First-principles data

| compound | case | method | d_NN(Na–P) at q = -2 [Å] | Na dopant offset from the lattice site at q = -2 [Å] |
|---|---|---|---|---|
| zincblende boron phosphide | Na substitutional on B (Na_B) | r²SCAN | 2.24 | 0.68 |